DFT results

PBEsol run on Ru [P6_3/mmc, No. 194], Mn solute atom at the (0001) surface, unreconstructed, with the B step (close-packed, with a triangular microfacet), on the vicinal (01-19) surface with terraces 10.5 Å wide on average, between A and B steps in turn, one Mn per 8.1 Å of step, with Mn attached to the step as an adatom finished: height relative to the unrelaxed step edge = -0.21 Å, lateral distance from the unrelaxed step edge (positive towards the lower terrace) = 2.25 Å, minimum Mn-Ru distance = 2.44 Å
PBEsol run on TiN [Fm-3m, No. 225], atomic nitrogen adsorbed on the (100) surface, unreconstructed, with the step along [010], on the vicinal (501) surface with terraces 10.5 Å wide, one N per 8.4 Å of step, with N at the step, bonded to 1 N of the terrace, 1 Ti of the terrace and 1 Ti of the step's edge finished: height relative to the unrelaxed step edge = 1.23 Å, lateral distance from the unrelaxed step edge (positive towards the lower terrace) = -1.76 Å, nearest-neighbor N-N distance = 1.40 Å
PBEsol run on Rh [Fm-3m, No. 225], Al solute atom at the (111) surface, unreconstructed, with the B step (close-packed, with a triangular microfacet), on the vicinal (332) surface with terraces 12.3 Å wide, one Al per 8.0 Å of step, with Al attached to the step as an adatom finished: height relative to the unrelaxed step edge = -0.23 Å, lateral distance from the unrelaxed step edge (positive towards the lower terrace) = 2.13 Å, minimum Al-Rh distance = 2.43 Å